Mo2Nb2Hf2C5 (Cm, #8) | PBE (remark: doubtful: it includes the strain energy of another functional's geometry) | ΔEf -0.58 eV/atom
ordered Cd0.5Zn0.5Te, (110)-oriented film, about 9 Å thick | revPBE | calculated band gap 1.73 eV
ordered Hg0.5Zn0.5S0.5Se0.5 (P3m1, #156), (11-20) surface plane, 6.1 Å film | HSE06@PBE | valence band maximum below the vacuum level 6.52 eV
Si3CGe2 (P3m1, #156), (11-20) surface plane, 3.6 Å film | PET-MAD-S 1.6 (machine-learned potential) | surface formation energy 0.64 J m-2
InBTeF4 (F-43m, #216) | PBE | lattice parameter a 7.723 angstrom
beta-cristobalite SiO2 (I-42d, #122), neutral O vacancy, 24-atom cell | PBEsol | calculated largest spacing between adjacent energy levels near the Fermi level 5.502 eV | calculated energy gap between occupied and unoccupied states 5.502 eV [experiment: undoped SiO2 (phase not stated): band gap 8.95 eV]
ordered Sn0.5Si0.25Ge0.25O2 (Immm, #71) | HSE06 (remark: doubtful: it includes the strain energy of another functional's geometry) | SnGeO4–SnSiO4 mixing energy (Cmmm endmembers as reference) 3.230 meV atom⁻¹
NiZr2 (I4/mcm, #140), (101) surface plane, 6.0 Å film | PBEsol | calculated band gap 0.00 eV [experiment: bulk NiZr2 (I4/mcm): band gap 0 eV (a metal, no gap)]